Calculated properties

When an O atom (bonded to 3 In and 1 Zn; 3.70 Å from the defect) at an O vacancy (charge +2; the missing O was bonded to 2 In, 1 Ga and 1 Zn; nearest metals In at 2.0 Å, Ga at 2.1 Å, In at 2.6 Å, Zn at 2.8 Å and Zn at 3.2 Å) in a-InGaZnO (In:Ga:Zn = 3:1:2) is calculated with r2SCAN (remark: not checked against measurements; a learned potential made the glass; includes a lasting rearrangement of the glass; without the cell's charged background, about 0.2 eV higher per unit of positive charge; with the core hole its sign may differ), the O 1s XPS binding energy shift (initial-state approximation) referenced to the mean of all O sites in the defect-free film is 0.16 eV and the initial-state O 1s core-level binding energy shift relative to the same atom in the defect-free structure is 0.32 eV.
We ran r²SCAN+rVV10 on a single Pd adatom at an A step (with a square microfacet) of Ti(0001) (remark: this method missed its lab check on barriers) and found that its upper-terrace diffusion barrier (hopping) is 0.155 eV, its migration barrier along the step bottom, by hopping is 0.300 eV, its energy barrier for an adatom at the upper step edge to hop down to the lower terrace is 1.120 eV, its excess energy of the hop-down transition state over the terrace-hop transition state is 0.955 eV, its Eex for descent of the step (from the upper edge) is 0.346 eV and its Ehrlich–Schwoebel barrier for exchange (step-descent saddle energy minus terrace saddle energy) is 0.180 eV.
We ran harmonic transition-state theory on r²SCAN+rVV10//rev-vdW-DF2 on the reaction star-C4* → CCC* + C* on Al/Co-terminated CoAl(110) (star-C4: three bare carbon atoms around a fourth) (remark: the same calculation in rev-vdW-DF2 missed its lab check on barriers; the energy of spin polarization is rev-vdW-DF2's; the program warned about an electronic state; the slab's lower magnetic state isn't used) and found that its log10 of the reverse rate coefficient in s⁻¹ per surface site at 300 °C, for unit coverages of the reacting species is -5.6.
We ran r2SCAN on substitutional Be on the Ta site in amorphous TaB₂ (mean over sites) (remark: not checked against measurements; a learned potential made the glass) and found that its substitutional defect formation energy (bulk Be and bulk Ta reservoirs) is 1.90 eV.
We ran HSE06 ΔSCF on r²SCAN+rVV10 geometries on a surface O atom (bonded to H and 2 Ti; 1.4 Å below the adsorbate-free surface's top heavy atom) beside intact adsorbed Hf(NMe2)4 on hydroxylated anatase TiO2(001), with 4.7 terminal OH per nm² (coverage 0.78 per nm²) (remark: its lab check passed, but had no case like this; the real surface's full reconstruction is left out; at best metastable, as a reacted form is lower) and found that its EB(O 1s) (adsorbate-free surface E_vac = 0, calibrated to one experimental line) is 536.66 eV and its oxygen 1s core-electron binding energy shift (ΔCEBE) from the same level in the substrate is 0.91 eV.
We ran ωB97M-V/SMD//B3LYP-D4 with no outer waters on the aqueous conversion of [La(NO3)(OH)(H2O)6]⁺ (distorted dodecahedral, singlet, ligand bound by 1 O) to [La(NO3)(OH)(H2O)5]⁺ (dodecahedral, singlet, ligand bound by 2 O) (balanced by liquid water; ligand, in any protonation state: nitrate) (remark: not checked against measurements) and found that its standard-state Gibbs free energy change (25 °C) is -15.0 kJ mol⁻¹.
When one W atom on free-standing monolayer 1H-MoS2 with Nb in place of one Mo is calculated with HSE06+rVV10 on r²SCAN+rVV10 geometries (remark: not checked against measurements; the path crosses beside the opening; a trap on the path costs more to leave; assumes that the spin changes freely), the energy barrier for passing through the monolayer from the landing site is 1.28 eV.
When a Cl atom (in Cl4Ta; bonded to Ta; one of 4 alike) of the adsorbed product of the step N-H* + TaCl5 → N-TaCl4* + HCl on β-Si₃N₄ (0001) facet functionalized with NH₂ at 6.0/nm² and NH at 6.0/nm² (coverage 0.67 per nm²) is calculated with r²SCAN on r²SCAN+rVV10 geometries (remark: the product may have lower forms), the Bader atomic charge q(Cl) in the electronic ground state is -0.61 e, the Bader charge of Cl with the core hole (hole charge included) is 0.07 e, the ΔN_Bader of the adsorbate (core-hole state minus ground state, overestimates charge transfer) is 0.20 and the peak-to-peak variation of the initial-state chlorine 2p3/2 shift among like atoms is 0.09 eV.
When layered hexagonal (held flat) GaN with Lu on 33.3% of the cation sites (clamped to the wurtzite phase's (0001) plane at +2% biaxial strain, one quasi-random Ga32Lu16N48 cell) is calculated with r²SCAN+rVV10 (remark: not checked against measurements), the total energy difference with respect to the wurtzite-phase film is 250.0 meV per formula unit.
When the reaction Al-O + H2S → Al-SH + H-O of one molecule with one Al-O bond in a-LaAlO₃ (at one 1.73 Å bond picked for a low transition state, with the attacked Al bonded to 4 O, and the leaving O to 2 Al and 1 La at angles of 114° and 138° to the bond, with the molecule beside it, before it reacts) is calculated with r²SCAN+rVV10 (remark: a learned potential made the glass; other bonds change too), the Bader charge on Al at the site of attack is 2.49 e, the net Bader charge on the departing O is -1.63 e, the atoms-in-molecules (AIM) net charge of the molecule's sulfur is -0.05 e and the net Bader charge on the transferring H is 0.04 e.
We ran r²SCAN ΔSCF on a B dopant on a C site adjacent to an Al dopant on a Si site (B_C–Al_Si) in 4H-SiC (4H polytype, charge 0, on the C site with 4 Si at 1.89 Å and the Si site with 4 C at 1.89 to 1.90 Å, atom: Al with 3 C at 1.94 Å and 1 B at 2.30 Å, part of the defect) (remark: such values missed their lab check, which had only other elements) and found that its Al 2p XPS chemical shift vs. Al on the Si site (q = -1) is 1.03 eV, its initial-state contribution to the Al 2p core-level shift relative to substitutional Al on the Si site in charge state -1 is 1.26 eV and its core-hole screening contribution to the Al 2p binding-energy shift with respect to substitutional Al_Si with charge -1 is -0.23 eV.
We ran r²SCAN molecular dynamics on the recoil ejection of SO2 from the surface of monolayer of MoS2, then modified (added O: 11.5 per nm²) (kick along the outward normal to the group SO2 as a whole, which has 2 S-O bonds to the surface and whose S lies 3.55 Å below the highest atom, 1.40 nm² cell at 0 K, one trajectory after a recoil of 2.747 eV, the departing fragment being the kicked atoms with any ligands that hung on them, less any that have broken away) (remark: may be off, as the trajectory didn't conserve energy well) and found that its force pulling the departing fragment back at t = 20.04 fs is 3.04 eV/Å, its force pulling the departing fragment back at t = 50.04 fs is 1.13 eV/Å, its force pulling the departing fragment back at t = 98.04 fs is 0.87 eV/Å, its force pulling the departing fragment back at t = 161.04 fs is 0.92 eV/Å, its force pulling the departing fragment back at t = 227.04 fs is 0.88 eV/Å and its force pulling the departing fragment back at t = 302.03 fs is 0.58 eV/Å.